TiNbSi2 (space group Pmc21)
functional: PBEsol
volume: 15 Å³/atom

ScNi (space group Pm-3m)
functional: HSE06
N(E) within ~0.2 eV of E_F: 0.477 states/eV per atom
average Fermi velocity: 8.432 10⁵ m/s

Sc2Pd4ZnGa (space group P4/mmm)
functional: PBEsol
lowest zone-center optical phonon frequency (negative if imaginary): 72.13 cm^-1

BaEu4Sc (space group P4/mmm)
functional: PBEsol
volume: 38 Å³/atom

CsRbK2Zn2O4 (space group Amm2)
functional: r2SCAN+D3(BJ)
electron effective mass m*: 0.60 m_e

CaPt2Sn (space group P4/mmm)
functional: PET-OMat-S (machine-learned potential)
remark: without LO-TO splitting
maximum zone-center phonon frequency (no LO-TO splitting): 232 cm^-1

MgHgS2 (space group Pmmn)
functional: PBEsol
remark: without LO-TO splitting
maximum zone-center phonon frequency (no LO-TO splitting): 279 cm^-1

RbPtF6 (space group R-3m)
functional: OFR2
remark: doubtful: the cell's symmetry or starting geometry may have kept it from a lower structure
N(E) within ~0.2 eV of E_F: 1.472 states/eV per atom